According to HSE06, a complex of Be at an interstitial site and Li incorporated on the Ga sublattice in alpha-gallium(III) nitride (charge +1, spin 1/2, about Cs symmetry, nucleus: N with 4 Ga at 1.94 to 1.95 Å, 2.97 Å from the atom with the most spin, mean of 2 alike) has a p contribution to the site's PAW-sphere spin magnetisation of 0.036 electrons.

At the binary-encounter-Bethe (BEB) theory on G0W0 levels//ωB97X-D3(BJ) level, gaseous La(OH)(OiPr)2 (name: hydroxodiisopropoxolanthanum) (remark: not checked against measurements) shows a total electron-impact ionization cross section Q_ion(70 eV) of 30.1 Å², a total electron-impact ionization cross section Q_ion(100 eV) of 29.5 Å², a total electron-impact ionization cross section Q_ion(200 eV) of 23.6 Å², a total electron-impact ionization cross section Q_ion(500 eV) of 14.0 Å² and a total electron-impact ionization cross section Q_ion(1000 eV) of 8.49 Å².

At the HSE06 level, a complex of S incorporated on the O sublattice and N incorporated on the O sublattice in alpha-quartz silicon dioxide (charge-state-specific ground-state geometry) (remark: not checked against measurements) shows a relaxation volume in charge state -1 with the Fermi level at the valence band maximum of 24.3 Å3, a relaxation volume ΔV_rel of the -1 charge state, Fermi energy at the conduction band edge of 7.5 Å3, a strain derivative of the defect formation energy, dE_f/dε, for biaxial tension in the (001) plane, q = -1, EF at the VBM of -102 meV/%, a lowest slope of formation energy vs. tensile strain among defect orientations, uniaxial stress along [100], charge -1, Fermi level at the valence band maximum of -69 meV/% and a maximum strain derivative of the defect formation energy over orientations, uniaxial tension along [100], charge state -1, Fermi level at the VBM of -31 meV/%.

According to rev-vdW-DF2, I–H bond scission in adsorbed HI on Mo(321) with an I precoverage of 6.3 × 10^14 cm⁻² (supercell area of 1.11 nm²) (remark: not checked against measurements; an adsorbed state may be short-lived) has a reaction energy for separately adsorbed reactants and products of -1.86 eV.

At the HISS level, the Al self-interstitial in wurtzite aluminium nitride (total spin moment of 1 μB in the 0 charge state and 0 μB in the -1 charge state, with a metastable structure in the -1 charge state) (remark: such values missed their lab check) shows a spectral width of the emission at T = 0 K (h⁺ capture, initial q = -1) of 0.56 eV.

At the HSE06//r2SCAN+rVV10 level, the reaction 1/2 O2(g) → O(surface) on O-covered GaAs(110) at a coverage of 13.3 O atoms/nm², starting from the clean surface (1.35 nm² supercell) (remark: r2SCAN+rVV10 missed its lab check on metals; a rebuilt layer, which a real surface needn't reach) shows an integral reaction energy at this coverage, averaged from zero coverage of -2.36 eV and a mean differential reaction energy over the coverage step from 8.9 per nm² to this coverage of -2.29 eV.

At the LAK on r2SCAN geometries level, an H atom (of a hydroxyl; nearest O at 0.969 and 2.27 Å; its O has Ga at 1.88 Å (which has 4 O), Zn at 2.07 Å (5 O)) at interstitial H (charge +1; as a hydroxyl; nearest metals Ga at 2.4 Å, Zn at 2.5 Å, Ga at 2.8 Å, Zn at 2.9 Å and Ga at 3.1 Å) in amorphous In-Ga-Zn-O (In:Ga:Zn = 3:2:1) (remark: such values missed their lab check, which had only other elements; a learned potential made the glass) shows a ²H QCC (C_Q) of 0.290 MHz and an asymmetry parameter of the nuclear quadrupole interaction of 0.05.

According to r2SCAN, a complex of a La vacancy defect and Zr incorporated on the La sublattice in hexagonal lanthanum(III) oxide (P-3m1, no. 164) (charge state -2) has a Bader charge of one O atom 3.7 Å from the defect center (lower value of the 2 types at that distance) of -1.43 e, a Bader charge of one O atom 3.7 Å from the defect center (higher value of the 2 types at that distance) of -1.37 e, a Bader partial charge q on one oxygen atom lying 3.8 Å from the defect center of -1.38 e, a Bader partial charge q on one oxygen atom lying 4.1 Å from the defect center of -1.38 e, a Bader partial charge q on one oxygen atom lying 4.2 Å from the defect center of -1.33 e and a Bader partial charge q on one lanthanum atom lying 4.4 Å from the defect center of 2.08 e.

At the ωB97M(2) with measured sublimation enthalpies and rev-vdW-DF2's formation energy of the solid level, the reaction Cu(hfac)2(g) + 3 Al(C2H5)3(g) → CuAl(s) + 2 Al(C2H5)2(hfac)(g) + 5 C2H4(g) + 5/2 H2(g) (hfac: hexafluoroacetylacetonate) (remark: the same calculation in ωB97M-V missed its lab check) shows a ΔH_rxn(298 K) of -1.25 eV.

At the B2GP-PLYP-D3(BJ)//ωB97X-D3(BJ) level, the gas-phase dissociative electron attachment e⁻ + RhCp(NCMe) → RhCp⁻ + MeCN (NCMe: acetonitrile) (remark: not checked against measurements) shows a thermochemical threshold at 0 K of 1.29 eV.

At the DD-r2SCAN level, a complex of Ti incorporated on the Si sublattice and B incorporated on the Si sublattice in β-trisilicon tetranitride (charge-state-specific ground-state geometry) (remark: the pair may not be bound; not checked against measurements) shows a relaxation volume in charge state -2 with the Fermi level at the valence band maximum of 3.0 Å3 and a relaxation volume ΔV_rel of the -2 charge state, Fermi energy at the conduction band edge of -1.5 Å3.

At the r2SCAN+rVV10 with HSE06 band edges level, Ti at an interstitial site in Al2SbAs (P-4m2, no. 115) (atomically ordered alloy) (remark: a lower state may be missing; spin-orbit coupling matters here, and is left out; less sure for a partly filled d or f shell) shows a (+2/+1) double donor level above the valence band of 0.46 eV and a (+2/+1) double donor level below the conduction band of 0.87 eV.

At the ωB97X-D3(BJ) level, the TS of the ligand exchange NiCl2(g) + SiH(CH3)3(g) → NiHCl(g) + SiCl(CH3)3(g) (reaction in the triplet state) shows a magnitude of the imaginary vibrational frequency of 149 1/cm, a Ni–Si distance for the extra bond between the two reactants of 2.90 angstrom, a Mayer bond order for the additional inter-reactant Ni-Si bond of 0.20, a q_Hirshfeld (first reactant fragment) of -0.11 e and a fragment spin population of reactant 1 of 1.83.

At the PBEsol with a finer k-mesh on r2SCAN+rVV10 geometries level, a shorted capacitor of polar (Pca21) Hf0.5Zr0.5O2 (001) between Ti-ended TiN(111) electrodes (8 cation planes thick, ordered alloy, rock-salt TiN strained to fit the film, abrupt single-domain model, polarization counted from cubic fluorite, with Nb in place of the metal of the electrode's first plane at its top interface) (remark: not checked against measurements) shows an energy asymmetry between the polar states, E(Pup) − E(P_down) of -0.33 J m-2.

At the PBEsol on HSE06 geometries level, an As dangling bond (backed by one As, one Ga and one In) with added F (charge -1; spin moment 1 μB; 0.2 Å into the In0.5Ga0.5As from the interface; nearest its centre are F at 1.4 Å, As at 1.4 Å and Al at 2.8 Å) in a stack of Al2O3/As-terminated In0.5Ga0.5As(001) (remark: atoms' shifts narrowly missed their lab check; one small model of the interface; the alloy is an ordered stand-in; the passivant doesn't stay bonded at the defect; the defect has rebonded away from its first site) shows an initial-state As 3d BE with the defect minus that without it, for one atom 1.4 Å from the defect center of -0.23 eV, an initial-state Al 2p BE with the defect minus that without it, for one atom 2.8 Å from the defect center of -0.95 eV, an initial-state O 1s BE with the defect minus that without it, for one atom 2.8 Å from the defect center of -0.95 eV, an initial-state In 3d BE with the defect minus that without it, for one atom 2.9 Å from the defect center of -0.19 eV, an initial-state O 1s BE with the defect minus that without it, for one atom 3.0 Å from the defect center of -0.47 eV and an initial-state As 3d BE with the defect minus that without it, for one atom 3.3 Å from the defect center of -0.20 eV.

According to HSE06, Zr incorporated on the Hf sublattice in monoclinic hafnium dioxide (P2_1/c, no. 14) (remark: less sure for a partly filled d or f shell; the host's gap may be too narrow) has a (0/−1) acceptor level below the conduction band of 0.15 eV.

At the PBEsol on r2SCAN geometries level, vacancy-assisted Sb migration in TiSi (titanium monosilicide) (Pnma, no. 62) (replacing silicon, paired with a silicon vacancy, axes b < c < a, rich limits from the pure elements or spontaneous vacancy formation, competing compounds not considered) (remark: the same calculation in r2SCAN missed its lab check; diffusion in real samples may be far faster) shows an activation energy for diffusion including vacancy formation in the titanium-rich limit of 4.24 eV and an activation energy for diffusion including vacancy formation in the silicon-rich limit of 5.95 eV.

According to r2SCAN, B on Si's site next to Si on Hf's site in HfSiO4 (I41/amd) (charge -1, atom: O with 1 B at 1.45 Å and 2 Hf at 2.11 to 2.19 Å, 1.4 Å from the defect) has an O Bader charge q (ground state) of -1.44 e and a defect-induced change in the Bader charge on oxygen of 0.04 e.

According to harmonic transition-state theory on r2SCAN+rVV10//rev-vdW-DF2, the reaction Ru(cod)(CO)2* → Ru(CO)2* + cod* on Ru(0001) (cod: 1,5-cyclooctadiene) (remark: the same calculation in rev-vdW-DF2 missed its lab check on barriers; a ligand is bound by another atom than usual; a much lower path may exist; DFT didn't follow the whole path; the saddle is mainly another motion than the bond's breaking) has a log10 kb (s⁻¹ per site, unit coverages) at 300 °C of -4.5.

According to ωB97M-V//r2SCAN+rVV10, the reaction O-H* + InMe2(OiPr) → O-InMe(OiPr)* + CH4 (first ligand exchange) on bixbyite-structure In2O3(111) surface hydroxylated with 3.4 bridge-bonded OH per nm² (1.78 nm² supercell) (remark: not checked against measurements) has an adsorption energy before reaction (negative if bound) of -2.83 eV, a reaction energy from separated reactants to separated products of -2.35 eV, an E_rxn with the gaseous product still adsorbed, relative to the separated reactants of -2.57 eV and an E_des (product) of 0.23 eV.

At the transition-state theory with Eckart tunneling on PBE0-D3(BJ)//ωB97X-D3(BJ) level, the ligand-exchange reaction SiH2(CH3)[N(CH3)2] + BH3 → SiH3N(CH3)2 + BH2CH3 in the gas phase (remark: not checked against measurements) shows a common logarithm of the high-pressure limiting rate coefficient in cm³ molecule⁻¹ s⁻¹ at 100 °C of -16.2, a common logarithm of the high-pressure limiting rate coefficient in cm³ molecule⁻¹ s⁻¹ at 200 °C of -15.8, a common logarithm of the high-pressure limiting rate coefficient in cm³ molecule⁻¹ s⁻¹ at 300 °C of -15.5 and a common logarithm of the high-pressure limiting rate coefficient in cm³ molecule⁻¹ s⁻¹ at 400 °C of -15.3.

According to r2SCAN with a full core hole, an O atom (of a hydroxyl; neighbours In at 2.27 Å (which has 5 O), In at 2.28 Å (5 O), In at 2.29 Å (6 O); H at 0.967 Å; 0.97 Å from the defect) at interstitial H (charge +1; as a hydroxyl; nearest metals In at 2.5 Å, Ga at 2.6 Å, In at 2.7 Å, In at 2.7 Å and In at 2.7 Å) in amorphous In-Ga-Zn oxide (In:Ga:Zn = 3:1:1) (remark: such values missed their lab check; a learned potential made the glass) has a defect-induced shift of the same atom's O K-edge onset of 2.22 eV and an O K-edge absorption centroid shift relative to the same atom without the defect of 0.92 eV.

According to HSE06 on r2SCAN geometries, an interstitial Ti impurity in hydrogenated silicon carbonitride dielectric (amorphous SiCN:H, [H] = 39 at.%) (+3 charge state, Fermi level at the middle of the gap, averaged over supercells using the most stable site in each) (remark: not checked against measurements; the glass is a bond-switching model; the glass settled further in some cells) has a solution energy referenced to the isolated Ti atom of -0.33 eV.

At the HSE06 level, a gallium vacancy near the interface of Si3N4 with the two polar faces of Al0.25Ga0.75N (interface 1: metal-face Al0.25Ga0.75N(0001)/Si3N4, 3.2 Å into Al0.25Ga0.75N) (remark: one site in one model; shallow levels aren't counted; the defect moves or rebonds away from this site) shows a stable defect charge at EF − EV = 0, with EV that of Al0.25Ga0.75N of 4 e and an equilibrium charge state with EF at the conduction band edge of Al0.25Ga0.75N of -3 e.